In2Ga2As2SbP (Pm)
functional: optB88-vdW
energy of mixing from InGaAsSb and InGaAsP in the Pmn21 structure: 13.62 meV/atom